DFT results

polar o-Hf0.5Zr0.5O2 with 12.5% of the cations replaced by Ti ((111) film at -2% biaxial strain, one quasi-random Hf14Zr14Ti4O64 cell, single domain, axis 1 the long one and 3 along the polarization as counted from fluorite) was studied in r2SCAN (remark: not checked against measurements), where its piezoelectric constant d33,f of a clamped film (along its normal) equals -4.58 pm/V. the polar Pca2₁ phase of HfO2 with 3.12 cat.% Ba and 3.12 cat.% Mo (stress-free, one quasi-random Hf30BaMoO64 cell, single domain, axis 1 the long one and 3 along the polarization as counted from fluorite) was studied in HSE06 (remark: not checked against measurements; functionals disagree widely), where its piezoelectric constant d33,f of a clamped film (along c) equals -8.36 pm/V.